amorphous indium gallium zinc oxide with an atomic ratio of In:Ga:Zn = 1:1:2, In atom (neighbours O at 2.05, 2.09, 2.13, 2.16 and 2.18 Å; nearest metal Zn at 2.94 Å; 4.96 Å from the defect) at an O vacancy with one H 3.4 Å away (charge 0; as H on metal; the missing O was bonded to 2 Ga and 1 Zn; the metals nearest to the vacant site are Ga at 1.3 Å, Ga at 2.0 Å, Zn at 2.6 Å, Zn at 3.1 Å and Zn at 3.4 Å) / HSE06 on r2SCAN geometries (remark: a learned potential made the glass; this form is never the stable one in HSE06) / atomic s spin population ρ_s in the PAW sphere: 0.003 electrons / p-projected spin density integrated over the atomic PAW sphere: 0.002 electrons / d component of the site-projected spin magnetisation (PAW sphere): 0.001 electrons
a-InGaZnO4 cooled at a rate of 3 × 10¹² K/s, In atom (neighbours O at 2.03, 2.10, 2.12 and 2.12 Å; nearest metal Zn at 3.00 Å; 2.5 Å from the defect) at an O vacancy with one H 4.1 Å away (charge 0; as H on metal; the missing O was bonded to 1 In, 1 Ga and 1 Zn; the metals nearest to the vacant site are In at 2.2 Å, Zn at 2.3 Å, In at 2.5 Å, Zn at 2.5 Å and Zn at 3.2 Å) / DFT (r2SCAN) (remark: a learned potential made the glass; the structure isn't a minimum in HSE06; it may ionize in a larger cell; this form is never the stable one in HSE06) / atomic s spin population ρ_s in the PAW sphere: 0.022 electrons / p-projected spin density integrated over the atomic PAW sphere: 0.007 electrons / d component of the site-projected spin magnetisation (PAW sphere): 0.002 electrons
amorphous indium gallium zinc oxide with an atomic ratio of In:Ga:Zn = 1:3:6, Zn atom (neighbours O at 1.95, 1.98 and 2.08 Å; H at 1.76 Å; nearest metal Zn at 2.82 Å; 1.76 Å from the defect) at an O vacancy holding one H (charge 0; as H on metal; the missing O was bonded to 1 Ga and 3 Zn; nearest metals Zn at 1.8 Å, Zn at 2.0 Å, Ga at 2.2 Å, Zn at 2.5 Å and Zn at 3.2 Å) / HSE06 on r2SCAN geometries (remark: a learned potential made the glass; this form is never the stable one in HSE06) / atomic s spin population ρ_s in the PAW sphere: 0.005 electrons / p-projected spin density integrated over the atomic PAW sphere: 0.007 electrons / d component of the site-projected spin magnetisation (PAW sphere): 0.002 electrons
amorphous In-Ga-O with In:Ga = 1:2, In atom (neighbours O at 2.10, 2.14, 2.16, 2.43 and 2.44 Å; nearest metal Ga at 2.90 Å; 3.36 Å from the defect) with the most spin in its sphere at an O vacancy holding one H (charge 0; as H on metal; the missing O was bonded to 1 In and 2 Ga; nearest metals Ga at 1.7 Å, Ga at 1.9 Å, Ga at 3.0 Å, Ga at 3.2 Å and In at 3.3 Å) / HSE06 on r2SCAN geometries (remark: a learned potential made the glass; it may ionize in a larger cell; this form is never the stable one in HSE06) / atomic s spin population ρ_s in the PAW sphere: 0.105 electrons / p-projected spin density integrated over the atomic PAW sphere: 0.047 electrons / d component of the site-projected spin magnetisation (PAW sphere): 0.012 electrons
amorphous indium gallium zinc oxide with an atomic ratio of In:Ga:Zn = 1:4:1, O atom (neighbours Ga at 1.86 Å (which has 3 O), Ga at 1.89 Å (4 O), Ga at 1.93 Å (4 O); 3.22 Å from the defect) at an O vacancy with one H 3.0 Å away (charge 0; as a hydroxyl; the missing O was bonded to 1 In and 2 Ga; the metals nearest to the vacant site are Ga at 1.4 Å, In at 1.7 Å, Ga at 1.7 Å, Ga at 3.3 Å and Ga at 3.4 Å) / HSE06 on r2SCAN geometries (remark: a learned potential made the glass; it may ionize in a larger cell) / atomic s spin population ρ_s in the PAW sphere: 0.013 electrons / p-projected spin density integrated over the atomic PAW sphere: 0.032 electrons
amorphous In-Zn oxide (In:Zn = 1:3), Zn atom (neighbours O at 1.97, 2.02, 2.03 and 2.03 Å; nearest metal Zn at 2.69 Å; 2.05 Å from the defect) at an O vacancy holding one H (charge 0; as H on metal; the missing O was bonded to 4 Zn; nearest metals Zn at 1.9 Å, Zn at 2.1 Å, Zn at 2.1 Å, Zn at 2.7 Å and Zn at 3.3 Å) / HSE06 on r2SCAN geometries (remark: a learned potential made the glass; the structure isn't a minimum in HSE06; it may ionize in a larger cell; this form is never the stable one in HSE06) / atomic s spin population ρ_s in the PAW sphere: 0.004 electrons / p-projected spin density integrated over the atomic PAW sphere: 0.002 electrons / d component of the site-projected spin magnetisation (PAW sphere): 0.001 electrons
amorphous indium gallium zinc oxide with an atomic ratio of In:Ga:Zn = 5:1:6, In atom (neighbours O at 2.01, 2.05, 2.25 and 2.54 Å; nearest metal In at 3.24 Å; 2.13 Å from the defect) with the most spin in its sphere at an O vacancy (charge +1; the missing O was bonded to 2 In and 2 Zn; nearest metals Zn at 2.1 Å, In at 2.1 Å, Zn at 2.2 Å, In at 2.3 Å and Ga at 3.7 Å) / DFT (r2SCAN) (remark: a learned potential made the glass; the structure isn't a minimum in HSE06; it may ionize in a larger cell; this form is never the stable one in HSE06) / atomic s spin population ρ_s in the PAW sphere: 0.077 electrons / p-projected spin density integrated over the atomic PAW sphere: 0.052 electrons / d component of the site-projected spin magnetisation (PAW sphere): 0.009 electrons
amorphous indium gallium zinc oxide with an atomic ratio of In:Ga:Zn = 10:1:1, In atom (neighbours O at 2.11, 2.18, 2.28, 2.31, 2.35, 2.43 and 2.58 Å; nearest metal In at 3.03 Å; 4.6 Å from the defect) at an O vacancy (charge +1; the missing O was bonded to 2 In and 1 Ga; nearest metals In at 1.8 Å, In at 2.2 Å, Ga at 2.8 Å, In at 3.2 Å and In at 3.5 Å) / LAK on r2SCAN geometries (remark: a learned potential made the glass; it may ionize in a larger cell; this form is never the stable one in HSE06) / atomic s spin population ρ_s in the PAW sphere: 0.002 electrons / p-projected spin density integrated over the atomic PAW sphere: 0.000 electrons / d component of the site-projected spin magnetisation (PAW sphere): 0.000 electrons